Within ωB97M-V/SMD//B3LYP-D4, the first intermediate in the aqueous cleavage of the Ta-O bond of TaO(OH)2-OTaO(OH)2 (a cluster model of Ta2O5) by H2PO4⁻ (3 further explicit waters, etchant at 1 mol/L, a path on which the metal first binds the new group; at this point: with the bond whole and a new group other than water on the metal) is found to have a Ta–O(leaving group) Wiberg bond index of 0.87.